## rhombohedral SnO2 (tin dioxide) (No. 155)
BLYP results
calculated E_g: 2.01 eV
lab value: SnO2 (rutile, P42/mnm): band gap 3.5 eV

## CaSrTi2O6 (Amm2), -2% biaxial strain in the (001) plane
PET-OMat-S (machine-learned potential) results
volume: 11.9 Å³/atom

## monoclinic ordered W0.25Mo0.75O3 (No. 6), under uniaxial strain of +2% in the [100] direction
vdW-DF-C09 results
calculated E_g: 1.69 eV

## hexagonal LiCd7 intermetallic (No. 187)
GGA-PBEsol results
volume: 20.1 Å³/atom